First-principles data

Crystal  Case  Method  Remark  Result
methylated amorphous SiO2 (a model of SiOCH), with 2.8 Si-CH3 and 1.4 OH per nm²  reaction O-H* + Ru(PhEt)(Et-chd) → O-Ru(Et-chd)(PhEt·H)* (Ru(PhEt)(Et-chd) = (1-ethyl-1,4-cyclohexadiene)(ethylbenzene)ruthenium), 1.45 nm² cell  rev-vdW-DF2//r2SCAN+rVV10  not checked against measurements; one patch of a glass that a learned potential made; the slab may have a lower form  ΔE_rxn (separated reactants → adsorbed products) -0.24 eV
the reaction Nb(CH3O)5* + H* → Nb(CH3O)4* + CH3OH* on Si-terminated NbSi2(10-12)  -  optB88-vdW//rev-vdW-DF2  this method puts whole depositions too far uphill  reaction energy relative to isolated adsorbed species, without coadsorbate interactions 0.82 eV
the reaction Ni(CH2CHCH2)* + H* → Ni* + CH3CHCH2* on Al/Ni-terminated NiAl(110)  -  optB88-vdW//rev-vdW-DF2  this method puts whole depositions too far uphill  reaction energy relative to isolated adsorbed species, without coadsorbate interactions 0.65 eV
hydroxylated anatase TiO₂(001) with 4.7 terminal OH/nm²  reaction O-H* + (O)2Ti(OiPr)2* → (O)3Ti(OiPr)* + iPrOH (later ligand exchange; following O-H* + Ti(OiPr)4 → O-Ti(OiPr)3* + iPrOH and then O-H* + O-Ti(OiPr)3* → (O)2Ti(OiPr)2* + iPrOH; the grafted Ti is bonded to two O of the surface), 1.28 nm² surface cell  RPBE//r2SCAN+rVV10  not checked against measurements  ΔE_rxn (separated products, best site found) 0.56 eV
reaction Co(tmeda)Cl2* → Co(CH3N(CH2)CH2CH2N(CH3)CH3)Cl2* + H* on Si-terminated CoSi2(111)  tmeda: tetramethylethylenediamine  r2SCAN+rVV10//rev-vdW-DF2  this method puts whole depositions too far uphill  reaction energy relative to isolated adsorbed species, without coadsorbate interactions 0.05 eV
bare Cu(111)  reaction [C4H9S]* + Ru(tmm)(CO)3 → [C4H9S]Ru(tmm)(CO)2* + CO (Ru(tmm)(CO)3 = tricarbonyl(trimethylenemethane)ruthenium) at a full inhibitor layer of diethyl sulfide (bound by Et2S → C4H9S* + ½ H2; 2.7 per nm²), 1.48 nm² cell  optB88-vdW//r2SCAN+rVV10  not checked against measurements; the separated products may be too high  E(separated products) − E(separated reactants) 0.65 eV
pristine W(110)  reaction Hf(MeCp)2Me(OMe) → C14H19HfO* + H* (by C-H scission; Hf(MeCp)2Me(OMe) = methoxo(methyl)bis(methylcyclopentadienyl)hafnium) at a full inhibitor layer of 3-hexyne (bound by hexyne → C6H9* + ½ H2; 3.4 per nm²), 1.48 nm² supercell  optB88-vdW//r2SCAN+rVV10  not checked against measurements; a product has no bond to the surface, and might desorb  ΔE_rxn (separated reactants → adsorbed products) 0.28 eV
the reaction PF2O* → PFO* + F* on Mo(110)  -  optB88-vdW//rev-vdW-DF2  not checked against measurements  reaction energy relative to isolated adsorbed species, without coadsorbate interactions -0.65 eV
the reaction Al(CH3)3Cl* → Al(CH3)2Cl* + CH3* on Ru(0001)  -  r2SCAN+rVV10//rev-vdW-DF2  this method puts whole depositions too far uphill; a bond is so stretched that an adsorbate may be little more than its pieces  reaction energy relative to isolated adsorbed species, without coadsorbate interactions 0.04 eV
Si0.5Ge0.5(100)-(2×1), with one F on each dimer atom  etch step (*Ge)SiF3 + *Ge-F → *Ge + *Ge + SiF4(g) (SiF4 leaving, with a neighbour's F; once the site has reacted with 2 F2), at a site where one Si atom starts bonded to F at 1.56, F at 1.59, F at 1.59, Ge at 2.36 Å, 1.22 nm² cell  rev-vdW-DF2//r2SCAN+rVV10  not checked against measurements; one random arrangement of the alloy  energy of reaction to the adsorbed products, desorption energy not included -1.01 eV
amorphous-phase CaMgSi₂O₆  reaction Si-O + H2O → Si-OH + H-O of one molecule with one Si-O bond, mean from a sample of 3 typical bonds  r2SCAN+rVV10  this method missed its lab check on reaction energies; a learned potential made the glass; the search is unsure in glasses with a metal; at some sites the attacked bond doesn't fully break; at some sites it includes a lasting rearrangement of the glass  ΔEr with respect to the isolated gas molecule and the empty glass host (exothermic if < 0) 0.15 eV
the reaction Rh(CH3CH(CH2)CH3)Cl2* → Rh(CH3C(CH2)CH3)Cl2* + H* on Al/Rh-terminated RhAl(110)  -  rev-vdW-DF2  this method puts whole depositions too far uphill  reaction energy relative to isolated adsorbed species, without coadsorbate interactions -0.35 eV
amorphous Al₂O₃ surface bearing 7.2 OH groups per nm²  reaction HfCp(OMe)3 → Hf(C5H5)(OMe)2* + OMe* (HfCp(OMe)3 = (cyclopentadienyl)trimethoxohafnium), 1.11 nm² supercell  ωB97M-V//r2SCAN+rVV10  not checked against measurements; one patch of a glass that a learned potential made; the slab has a lower form  ΔE_rxn (separated reactants → adsorbed products) -1.99 eV
the reaction Rh(CH2CHCH2)(CH2CHCH)* → Rh(CH2CHCH2)* + CH2CHCH* on Si-terminated MnP-type RhSi(011) (axes b < a < c)  -  rev-vdW-DF2  this method puts whole depositions too far uphill  reaction energy relative to isolated adsorbed species, without coadsorbate interactions -0.26 eV
dissociation step Al(N(CH₃)₂)2I(ad) → Al(N(CH₃)₂)2(ad) + I(ad) on the Al/Sc-terminated Al₃Sc(111) slab  -  RPBE//rev-vdW-DF2  this method puts whole depositions too far uphill  reaction energy relative to isolated adsorbed species, without coadsorbate interactions -0.44 eV
amorphous Si₃N₄ surface with 4.3 NH₂ nm⁻² and 4.3 NH nm⁻²  reaction [C4H10O3Si]H* + MoO2Cl2 → [C4H10O3Si]MoO2Cl* + HCl at a full inhibitor layer of butyltrihydroxysilane (bound by Si(nBu)(OH)3 + NH2* → SiC4H11O3* + NH3; 3.4 per nm²), 1.16 nm² supercell  rev-vdW-DF2//r2SCAN+rVV10  not checked against measurements; its edge-sharing tetrahedra may be unusually reactive; one patch of a glass that a learned potential made; the separated products may be too high; the slab has a lower form  E(separated products) − E(separated reactants) 0.18 eV